Computed values

HSE06 predicts that a V_N carrying 2 extra F atoms near the Al2O3/GaN(0001) heterointerface (at a depth of 0.9 Å in GaN, measured from interface 2 between its N face (000-1) and Al2O3) (remark: one site in one model; includes a wider rearrangement of the stack; its depth differs with its charge; not checked against measurements) has a binding energy (positive if bound) relative to 2 separate atoms of interstitial F 5.1 Å into the GaN (Fermi level at mid-gap of GaN) of 8.20 eV and a binding energy (positive if bound) relative to 2 separate atoms of interstitial F 5.1 Å into the GaN (Fermi level at the CBM of GaN) of 4.99 eV.